Simulation summary

Calculations on an yttrium–zinc defect pair (Y_Al–Zn_Al) in alpha-aluminum oxide in R-3c, No. 167 (charge -1) with r2SCAN (remark: such values missed their lab check, which had only other elements) yield an Al 2p initial-state CLS (binding-energy scale, perfect-crystal reference) of one atom at a distance of 2.7 Å from the defect centre of -0.70 eV, an Al 2p initial-state CLS (binding-energy scale, perfect-crystal reference) of one atom at a distance of 2.8 Å from the defect centre of -0.54 eV and an initial-state Al 2p core-level binding-energy shift relative to the perfect crystal, averaged over 2 atoms 3.6 Å from the defect center of -0.41 eV.